{"compound": "V₂MnIr₃", "space_group": "P4/mmm", "method": "HISS", "calculated band gap [eV]": 0.00}
{"compound": "Au₂Ga₂Se₃Te", "space_group": "R3m", "system": "at the lattice parameters of Tl₂Ga₂Se₃Te", "method": "r²SCAN+D3(BJ)", "density of states within about 0.2 eV of the Fermi level [states/eV per atom]": 0.341}